Calculated properties

Calculations on the reaction Al-O + CH3OH → Al-OCH3 + H-O of one molecule with one Al-O bond in amorphous phase of LaAlO₃ (at one 1.72 Å bond picked for a low transition state, with the attacked Al bonded to 4 O, and the leaving O to 1 Al and 2 La at angles of 103° and 143° to the bond) with r2SCAN+rVV10 (remark: barely checked against measurements; a learned potential made the glass; other bonds change too; probably about 0.2 eV too low, to judge by coupled cluster on molecules; the search is unsure in glasses with a metal; the attacked bond doesn't fully break; a higher saddle may lie on the way) yield a TS energy (relative to the isolated molecule and bare glass) of 0.65 eV. Calculations on an In atom (bonded to 6 O; 3.44 Å from the defect) at two interstitial H from a split H2 (charge 0; as one H on metal and a hydroxyl; the metals nearest to either H are Zn at 1.6 Å, Zn at 2.4 Å, Zn at 2.4 Å, Zn at 2.5 Å and In at 2.6 Å) in amorphous In-Zn oxide (In:Zn = 1:2) with LAK on r2SCAN geometries (remark: such values missed their lab check, which had only other elements; a learned potential made the glass) yield a ¹¹⁵In quadrupolar coupling constant C_Q of 178 MHz. With rev-vdW-DF2, we obtain for NO* on hfac-precovered Ir(111) (1.9 hfac/nm²) (1.61 nm² cell, hfac: hexafluoroacetylacetonate) (remark: this method missed its lab check on clean surfaces) an adsorption energy, with more negative values meaning stronger binding of -2.11 eV. With rev-vdW-DF2, we obtain for the band of the umbrella of CH3 bonded to C (mixed with the scissor of CH2 bonded to C and Ru; C-C stretch of CH2 bonded to C and Ru; the lower in wavenumber of 2 such; one mode per cell) at the reacting site after the step Ru(dmbd)(CO)3 → Ru(dmbd)(CO)2* + CO* (dmbd = 2,3-dimethylbutadiene) on bare W(110) surface (1.1 nm² cell) (remark: such values missed their lab check in r2SCAN+rVV10; the product may have lower forms) a harm. freq. of 1324 cm^-1. With HISS, we obtain for interstitial H near the interface of HfO₂/SiO₂ on Si(001) (1.3 Å into the amorphous SiO2 from interface 1, the upper (001) face of Si against SiO2, bonded to 1 Si at charge +1, bonded to 1 Si at charge -1) (remark: one site in one model; a metastable level in HSE06; its rebonding leaves an atom further out short of a bond; not converged with the cell's size; the same calculation in HSE06 missed its lab check) a (+1/0) charge transition level above the Si VBM of 0.41 eV. Calculations on an ordered monolayer of the carboxylic acid C9H18O2 (R-COOH → RCOO* + H*, R = octyl, H* on a surface anion) on bare tetragonal SrTiO3(001), TiO2-ended (4.95 molecules per nm², 3 per cell) with BEEF-vdW on rev-vdW-DF2 geometries (remark: not checked against measurements) yield a reaction energy per molecule relative to the uncoated surface and gas-phase molecules (negative = favorable) of -1.84 eV. With PBE0-D3(BJ)//ωB97X-D3(BJ), we obtain for the gas-phase ion-pair formation e⁻ + HfBr(NMe2) → HfBr⁻ + NMe2⁺ (rearranged) + e⁻ (remark: not checked against measurements; the spin-orbit correction may lower a closed shell slightly too much) a thermochemical threshold at 0 K of 9.27 eV. Calculations on Sn_2 cluster on Ru(0001) fully covered with H occupying the fcc hollow sites (lowest form found, unreacted with the surface) with RPBE (remark: the same calculation in r2SCAN+rVV10 missed its lab check) yield a cluster binding energy per atom with respect to atoms in vacuum (> 0 if bound) of 2.81 eV. Calculations on an isolated W atom adsorbed on Mo(110) covered by two pseudomorphic Ag overlayers with RPBE (remark: the same calculation in r2SCAN+rVV10 missed its lab check on metal adatoms; a lower site may have been missed; the adatom is metastable, as it's lower once it enters or rearranges the surface; the added element's arrangement is assumed) yield an adatom adsorption energy, E_ads = E(slab+atom) − E(slab) − E(atom) of -2.211 eV. Calculations on the point defect Cr_Cd in CdTe (cadmium telluride) (net spin 3 μB at charge +1 and 4 μB at charge 0) with HSE06 yield a (+1/0) CTL above the VBM of 0.04 eV and a (+1/0) CTL below the CBM of 1.47 eV. With optB86b-vdW on r2SCAN geometries, we obtain for interstitial chromium diffusion in CoSi₂ (cobalt disilicide) (space group Fm3̄m, cubic) a Cr magnetic moment at the saddle point of 1.73 Bohr magnetons. With HSE06, we obtain for a •C≡Si3 center with F added close to the SiO₂/4H-SiC{0001} interface of model 3 (0.9 Å into the 4H-SiC from interface 2, the C face, (000-1), of 4H-SiC against SiO2) (remark: one site in one model; the site was built around H, so may be tight; a lower structure may be missing; not checked against measurements) an E_b (positive = bound) vs. F_i at 7.1 Å depth in 4H-SiC, E_F = E_VBM of 4H-SiC of 3.63 eV, a binding energy (positive if bound) relative to interstitial F 7.1 Å into the 4H-SiC, Fermi level at mid-gap of 4H-SiC of 4.03 eV and an energy to release F into an interstitial site 7.1 Å into 4H-SiC, Fermi level at the 4H-SiC conduction-band minimum of 1.13 eV. With HSE06, we obtain for Co on Ge's site in diamond-cubic Ge (space group Fd-3m) (at the measured lattice, charge -2, spin 3/2, about Td symmetry, nucleus: Ge with 4 Ge at 2.44 to 2.46 Å, 10.11 Å from the atom with the most spin, mean of 12 alike) a Voronoi atomic spin population ρ of 0.004 electrons and a net p-electron spin within the atom's projector augmented-wave sphere of 0.002 electrons. Calculations on a short-circuited SrRuO₃/PbTiO₃/SrRuO₃ (001) capacitor with a tetragonal P4mm film and RuO₂-terminated electrodes (17 cation planes thick, ending in PbO, cubic perovskite SrRuO3 strained to fit the film, abrupt single-domain model, with La in place of all the outermost cations at its top interface, polarized away from the top interface, reached by spontaneous reversal from the opposite polarity) with PBEsol on r2SCAN+rVV10 geometries (remark: not checked against measurements; sensitive to spin; carriers spilled into the film in r2SCAN+rVV10, so barriers and fields reflect a pinned band edge, not the interface) yield an out-of-plane electric field E_film (negative if opposed to the polarization P) of -2.0 MV/cm. Calculations on 4-atom iron cluster on the (0001) surface of cobalt (unreacted with the surface) with RPBE (remark: the same calculation in r2SCAN+rVV10 missed its lab check) yield a heaped or upright form energy, taken relative to the flat-lying form of 1.12 eV. With HSE06 on r2SCAN+rVV10 geometries, we obtain for layered hexagonal AlN co-doped with 16.7 cat% Mg and 16.7 cat% Si, held flat (clamped to the wurtzite phase's (0001) plane at -1% biaxial strain, one quasi-random Al32Mg8Si8N48 cell) (remark: not checked against measurements) an energy relative to the wurtzite film of 503.1 meV per formula unit. Calculations on the HfI* → Hf* + I* step on the (100) surface of HfN with mixed Hf/N termination with rev-vdW-DF2 (remark: this method puts whole depositions too far uphill) yield a reaction energy relative to isolated adsorbed species, without coadsorbate interactions of 0.52 eV. With r2SCAN + T-matrix and Boltzmann transport, we obtain for the point defect Sb_Ga in GaN (gallium nitride) (charge +1, 1 unpaired electron, no free-carrier scattering, 1e20 defects/cm³, 300 K, relaxation-time approximation) (remark: this method missed its lab check on dopants that give free carriers; the defect's scattering is probably a little low; leaves out scattering by the defect's spin or reorientation) a frequency up to which the spectral thermal conductivity integrates to 50% of κ_lat of 5.0 THz and a phonon mean free path at 50% cumulative thermal conductivity of 67 nm. Calculations on LiNbO₃ (lithium niobate) (space group R3c, rhombohedral) (LiNbO3-type structure, in biaxial tension in (11-20), equal strains in the plane, free along its normal) with r2SCAN (remark: past the first instability in r2SCAN) yield a min. phonon freq. (8% biaxial strain, small-supercell q-points, excl. Γ acoustic modes, imaginary if < 0) of 2.44 THz and a min. phonon freq. (12% biaxial strain, small-supercell q-points, excl. Γ acoustic modes, imaginary if < 0) of 1.11 THz. Calculations on an O dangling bond (backed by one Si) with Cl in place of the O near the interface of amorphous SiO2 on monolayer MoS2 (0.5 Å into the amorphous SiO2 from interface 1) with r2SCAN+rVV10 (remark: one site in one model; shallow levels aren't counted) yield a stable net charge for a Fermi energy anywhere between the band edges of the MoS₂ monolayer of 0.00 e. Calculations on Al(N(CH3)2)2(acac) adsorbed on Al-terminated NiAl(100) (acac: acetylacetonate) with rev-vdW-DF2 (remark: this method missed its lab check on binding energies) yield a harmonic Gibbs free energy of adsorption at 10 Pa and 200 °C of -2.39 eV, a harmonic Gibbs free energy of adsorption at 10 Pa and 300 °C of -2.03 eV and a harmonic Gibbs free energy of adsorption at 10 Pa and 400 °C of -1.67 eV. Calculations on one V atom on free-standing monolayer 1T-PtS2 with two S vacancies, one in each face and as close as they can be with rev-vdW-DF2 on r2SCAN+rVV10 geometries (remark: not checked against measurements; may not be converged; the empty opening is metastable; a lower state that displaces an atom of the sheet isn't counted) yield an out-of-plane migration barrier through the layer, starting at the deepest site of 0.50 eV. Calculations on a Br atom (bonded to 2 La of the surface; accepting 2 H bonds from O) of reacted HBr (split into Br (on La) and H (on O)) on hydroxylated h-La₂O₃(0001) with 10.0 OH nm⁻² (coverage 0.83 per nm²) with r2SCAN+rVV10 (remark: one of several forms of this termination; the surface is metastable, as it has a lower form; other products may be lower) yield a distance from Br to the nearest surface La atom of 3.33 Å, a longest Br–La bond length to the surface of 3.44 Å, a shortest HB length r_HB (H to acceptor, accepted from O–H) of 2.44 Å and a height z (z = 0 at the top heavy atom of the adsorbate-free surface) of 1.0 Å. With r2SCAN, we obtain for N trapped at a vacancy of Ti in TiSi2 (space group Cmcm) (N next to 3 Si and 1 Ti) (remark: not checked against measurements) an interstitial N–vacancy binding energy without zero-point correction (positive = attractive) of 1.07 eV and an E_bind(N_i–vacancy) incl. ZPE (attraction positive) of 1.06 eV.